DFT results

Compound & Symmetry & Functional & D(E) averaged from about 0.2 eV below to about 0.2 eV above E$_F$ [states/eV per atom] \\
\hline
Ta2Ir2Al & P4/mbm & TASK & 0.437 \\